DFT results

HSE06 gives GaAsS4 in P21/c, No. 14 a calculated electronic band gap of 2.8 eV. r2SCAN+rVV10 predicts that Sr3PdSn3Bi2 in P-62m has a CIE L* of 74, a CIELAB a* of 0.00, a colour coordinate b* of -7 and a chroma (C*ab) of 7.